Q: What does r2SCAN on r2SCAN+rVV10 geometries give for an N atom (in C4H12HfN2; bonded to 2 C and Hf) of the adsorbed product of the step Hf(NMe2)3* → Hf(NMe2)2* + NMe2* (earlier: Hf(NMe2)4 dissociates at its bond to NMe2) on bare monoclinic HfO2(-111) (coverage 0.76 per nm²) (remark: the product may have lower forms)?
A: The Bader charge of N (ground state) is -1.33 e, the Bader charge of N (with the core hole, counting its charge) is -1.21 e and the adsorbate's gain of Bader electrons with the core hole (which overstates the charge transfer) is 0.25.

Task: estimate the harmonic transition-state theory on rev-vdW-DF2 result for the reaction MoO2(acac)2* → MoO2(acac)* + acac* on Mo(110) precovered with 9.1 NH per nm² (1.75 nm² cell, acac: acetylacetonate) (remark: this method missed its lab check on clean surfaces' barriers; the layer has a lower arrangement that the search missed; the barrier may be too high, as the path starts above the reactants' lowest state; the layer rearranges into a higher form than its reference, and a lower one may exist; any barrier to entering the layer is left out; only an estimate, as no saddle converged; may be too fast, as any rise to the separated fragments isn't counted).
Answer: log10 of the reaction probability per collision from the gas (300 °C, if the layer doesn't block it) 0.0

Q: What does r2SCAN meta-GGA give for a strontium-for-indium substitution (Sr_In) in ordered In0.25Al0.75As (P-43m) (ordered alloy)?
A: The distance from the Sr atom to its nearest neighbour, As (charge 0) is 2.87 Å, the displacement of the Sr atom from the lattice site (charge 0) is 0.39 Å, the distance from the Sr atom to its nearest neighbour, As (charge -1) is 2.86 Å and the displacement of the Sr atom from the lattice site (charge -1) is 0.05 Å.

Task: estimate the r2SCAN ΔSCF result for the nearest metal to an H on metal at an O vacancy holding one H (charge -1; with two electrons trapped on metals) in a-In-Zn-O (cation ratio In:Zn = 1:1) (remark: not checked against measurements; a learned potential made the glass; without the cell's charged background, about 0.2 eV higher per unit of positive charge; most sites may ionize in a larger cell; some sites aren't minima in HSE06; most sites are probably less stable than at charge +1).
Answer: core-level In 3d binding-energy shift (relative to its element's mean in the defect-free film, mean over 5 sites where that is In) 0.01 eV, core-level In 3d binding-energy shift (relative to its element's mean in the defect-free film, lowest of 5 sites where that is In) -0.28 eV, core-level In 3d binding-energy shift (relative to its element's mean in the defect-free film, highest of 5 sites where that is In) 0.52 eV, core-level Zn 2p binding-energy shift (relative to its element's mean in the defect-free film, mean over 12 sites where that is Zn) 0.17 eV, core-level Zn 2p binding-energy shift (relative to its element's mean in the defect-free film, lowest of 12 sites where that is Zn) -0.40 eV and core-level Zn 2p binding-energy shift (relative to its element's mean in the defect-free film, highest of 12 sites where that is Zn) 0.62 eV

Q: What does TASK on r2SCAN+rVV10 geometries give for the TiN/o-Hf0.5Zr0.5O2/TiN stack in short circuit ((001)-oriented Pca2_1 film, Ti-terminated (111) electrodes) (8 cation planes thick, ordered alloy, rock-salt TiN strained to fit the film, abrupt single-domain model, polarization counted from cubic fluorite, with 1/2 N added for each outermost cation at its top interface, at the top electrode) (remark: the same calculation in r2SCAN+rVV10 missed its lab check; a band edge is near the Fermi level in r2SCAN+rVV10, so carriers may spill into the film; electrons in the film probably pin an interface's barrier; includes any change in the interface's bonding)?
A: The change in the electron barrier on polarization switching (pointing away from the electrode minus toward it) is 1.20 eV.

Q: What does r2SCAN+rVV10//rev-vdW-DF2 give for CH2NH2* → CHNH2* + H* on Al/Cu-terminated θ-CuAl2(101) (remark: the same calculation in rev-vdW-DF2 missed its lab check)?
A: The activation barrier from the adsorbed reactant is 1.26 eV.

Q: What does r2SCAN+rVV10 give for the etch step (*Ge)(*GeH)GeF2 → the surface without it + GeF2(g) (GeF2 leaving; once the site has reacted with 1 HF) on H-covered Ge(110) with one adatom bound to each topmost Ge (1.36 nm² surface cell) (remark: this method missed its lab check on barriers)?
A: The activation barrier is 1.61 eV and the reverse barrier (from the adsorbed products) is 0.67 eV.

Q: What does LAK on r2SCAN geometries give for MgZnO2 (Pmc21) with Zr on 6.25% of the Mg sites (1.3×10²¹ cm⁻³) (ordered alloy, periodic array of neutral dopants, at the undoped r2SCAN lattice, no spin-orbit coupling) (remark: not checked against measurements)?
A: The Fermi level above the conduction band edge (undoped host with as many electrons in jellium) is 1.560 eV.

Q: What does HSE06-D3(BJ)//r2SCAN+rVV10 give for the reaction Hf* + 4 F* + 4 SiBr4(g) → HfBr4(g) + 4 SiFBr3(g) at the added Hf atom (originally bonded to 6 F) on HfF4(100) with one added HfF4 unit (1.52 nm² surface cell) (remark: r2SCAN+rVV10 missed its lab check on which materials etch)?
A: The overall reaction energy per atom removed is 0.49 eV.

Task: estimate the transition-state theory on PBEsol with r2SCAN+rVV10's prefactor result for an isolated Nb adatom at the B-type step (triangular microfacet) on Ir(111) (remark: the same calculation in r2SCAN+rVV10 missed its lab check on barriers).
Answer: rate per path of descending the step by a hop (25 °C) 0.018 s⁻¹, rate per path of descending the step by a hop (100 °C) 13 s⁻¹, rate per path of descending the step by a hop (250 °C) 22000 s⁻¹ and rate per path of descending the step by a hop (400 °C) 1.4e+06 s⁻¹

Task: estimate the r2SCAN+rVV10//rev-vdW-DF2 result for the reaction RuH2(PF3)4* → RuH2(PF3)3* + PF3* on Al/Ru-terminated RuAl(110) (remark: this method puts whole depositions too far uphill; a pose with a barely broken bond is lower; the slab's lower magnetic state isn't used).
Answer: reaction energy (each species adsorbed separately) -3.04 eV

Task: estimate the binary-encounter-Bethe (BEB) theory on Hartree-Fock orbitals with an ωB97M-V threshold result for gaseous Sc(allyl)3 (name: tris(allyl)scandium) (remark: not checked against measurements).
Answer: total electron-impact ionization cross section at 50 eV 24.8 Å², total electron-impact ionization cross section at 70 eV 26.0 Å², total electron-impact ionization cross section at 100 eV 25.1 Å², total electron-impact ionization cross section at 200 eV 19.8 Å², total electron-impact ionization cross section at 500 eV 11.5 Å² and total electron-impact ionization cross section at 1000 eV 6.96 Å²

Task: estimate the DFT (PBEsol) result for the band of the rock of CH3 bonded to N (the higher in wavenumber of 2 such; 3 modes per cell) at the reacting site after the step N-H* + Hf(NMe2)4 → N-Hf(NMe2)3* + HNMe2 on (0001)-oriented β-Si3N4 with 6.0 NH2 and 6.0 NH surface species per nm² (cell area 1.5 nm²) (remark: not checked against measurements; the product may have lower forms; rough, from few k-points).
Answer: infrared intensity (per cell, summed over both in-plane directions) 160 km/mol

Q: What does r2SCAN+rVV10 give for a single Mn adatom on Cu(111) under 3% of biaxial compression?
A: The distance to the nearest Cu atom (at its lowest site) is 2.47 Å, the height above the clean surface's outermost atom (at its lowest site) is 1.97 Å, the Bader charge (at its lowest site) is 0.62 e, the magnitude of its Hirshfeld spin moment (at its lowest site) is 4.88 μB and the energy in the hcp hollow less that in the fcc hollow is 0.012 eV.

Task: estimate the harmonic transition-state theory on rev-vdW-DF2 result for the reaction Ti(CH3)2Cp2* → Ti(CH3)Cp2* + CH3* on N/Ti-terminated TiN(100) (remark: this method missed its lab check on barriers; the barrier may be too low, as DFT didn't follow the whole path).
Answer: log10 of the forward rate constant in s⁻¹ (200 °C) 8.4, log10 of the forward rate constant in s⁻¹ (300 °C) 9.2, log10 of the forward rate constant in s⁻¹ (400 °C) 9.7, log10 of the backward rate constant in s⁻¹ (300 °C, per site at unit coverages) 4.5 and log10 of the reaction probability per collision from the gas (300 °C) -0.9

Q: What does HSE06 hybrid DFT give for the gold–manganese complex (Au_Si–Mn_i) in silicon (charge +1, spin 3/2, about C3v symmetry, nucleus: Si with 4 Si at 2.34 to 2.35 Å, 4.84 Å from the atom with the most spin, mean of 3 alike) (remark: may be spin-contaminated; sensitive to the k-mesh)?
A: The net spin on the atom (in its Voronoi cell) is 0.005 electrons, the net s spin on the atom (in its PAW sphere) is 0.002 electrons and the net p spin on the atom (in its PAW sphere) is 0.001 electrons.

Task: estimate the collision theory for hard spheres 5 Å across result for the metathesis reaction VCl4 + AlH(CH3)2 → VHCl3 + Al(CH3)2Cl in the gas phase (remark: not checked against measurements; no saddle was found, and the real rate may be far lower).
Answer: log10 of an upper bound on the rate constant in cm³ molecule⁻¹ s⁻¹ (100 °C, high-pressure limit) -9.5, log10 of an upper bound on the rate constant in cm³ molecule⁻¹ s⁻¹ (200 °C, high-pressure limit) -9.4, log10 of an upper bound on the rate constant in cm³ molecule⁻¹ s⁻¹ (300 °C, high-pressure limit) -9.4 and log10 of an upper bound on the rate constant in cm³ molecule⁻¹ s⁻¹ (400 °C, high-pressure limit) -9.4

Q: What does PBE0-D3(BJ)/SMD//B3LYP-D4 give for the reaction of HF with GeH2(SiH3)–SiH3 (model compound for SiGe) that cleaves the Ge–Si linkage in aqueous solution (6 additional explicit water molecules, 1 M etchant, direct pathway without adduct formation) (remark: this method missed its lab check)?
A: The Gibbs energy of the reactant complex relative to the separated reactants (25 °C) is 27.7 kJ/mol, the Gibbs energy of the transition state relative to the separated reactants (Ge-F forms, Ge-Si breaks and H transfer, 25 °C) is 170.9 kJ/mol and the Gibbs energy of the product complex relative to the separated reactants (25 °C) is 53.2 kJ/mol.

Q: What does rev-vdW-DF2 give for SiH4 adsorbed on Si-terminated TaSi2(10-12) precovered with 17.7 Ta per nm² (1.53 nm² cell) (remark: an adsorbed state may be short-lived; it may split as it lands; the layer has a lower arrangement that the search missed)?
A: The shortest bond from adsorbate Si to surface Ta is 2.59 Å, the shortest bond from adsorbate H to surface Ta is 1.90 Å and the longest Si-H bond length within the adsorbate is 1.76 Å.

Task: estimate the RPBE result for C diffusion along the coincidence interface of Ru(0001) with Ta-terminated WC-type TaN(0001) (16:13 supercell match, relative rotation 13.9°, with the strain (2.2% and 2.2%) applied to TaN) (remark: the same calculation in r2SCAN missed its lab check; an idealized interface).
Answer: migration barrier of the interstitial C (along [2-1-10]) 2.62 eV and migration barrier of the interstitial C (along [01-10]) 2.62 eV

Task: estimate the LAK on r2SCAN geometries result for an O atom (bonded to 2 In and 1 Zn; 3.82 Å from the defect) at an O vacancy holding one H (charge -1; as H on metal; the missing O was bonded to 4 In; nearest metals In at 2.0 Å, In at 2.2 Å, In at 2.3 Å, In at 2.4 Å and Zn at 3.3 Å) in a-In-Zn-O (cation ratio In:Zn = 5:1) (remark: such values missed their lab check; a learned potential made the glass; it may ionize in a larger cell; metals trap two of the electrons, and in HSE06 such forms are almost never as stable as charge +1).
Answer: quadrupole coupling C_Q of ¹⁷O 4.19 MHz

Task: estimate the LC-ωPBE-D3(BJ)/SMD//B3LYP-D4 result for the reaction of HF with Ga(OH)2(H2O)–AsH2 (model compound for GaAs) that cleaves the Ga–As linkage in aqueous solution (4 additional explicit water molecules, 1 M etchant, direct pathway without an adduct, not the lowest path found) (remark: this method missed its lab check; the metal has fewer neighbors than in many solids, so may react far more easily than its film; the metal may hold too few waters; ωB97M-V's barriers on metals are below measured ones).
Answer: Gibbs energy barrier at 25 °C (largest rise from the reactants or any minimum reached first) 69.9 kJ/mol

Task: estimate the transition-state theory with Eckart tunneling on PBE0-D3(BJ)//ωB97X-D3(BJ) result for the gas-phase oxidative addition Mo(CH2CHCHCH2)2 + CH3CH2I → Mo(CH2CHCHCH2)2(C2H5)I (remark: the same calculation in ωB97M-V missed its lab check on rates; needs a change of spin, so may be far slower; may be far slower at low pressure; backside and radical paths weren't searched).
Answer: log10 of the rate constant in cm³ molecule⁻¹ s⁻¹ (100 °C, singlet path, high-pressure limit) -18.6, log10 of the rate constant in cm³ molecule⁻¹ s⁻¹ (200 °C, singlet path, high-pressure limit) -18.1, log10 of the rate constant in cm³ molecule⁻¹ s⁻¹ (300 °C, singlet path, high-pressure limit) -17.8 and log10 of the rate constant in cm³ molecule⁻¹ s⁻¹ (400 °C, singlet path, high-pressure limit) -17.6

Task: estimate the r2SCAN meta-GGA result for the boron–boron complex (B_N–B_N) in h-boron nitride (P63/mmc) (at the experimental lattice parameters, charge state -2).
Answer: Bader charge of N (one atom 2.6 Å from the defect's centre) -2.26 e, Bader charge of B (one atom 3.2 Å from the defect's centre) 2.22 e, Bader charge of N (one atom 3.3 Å from the defect's centre) -2.23 e, Bader charge of N (mean over 3 atoms 3.4 Å from the defect's centre) -2.24 e and Bader charge of N (mean over 2 atoms 3.7 Å from the defect's centre) -2.21 e